Mg2Zn4Se5Te in Cm, +1% biaxial strain in the (100) plane by M11 => theoretical bandgap 6.96 eV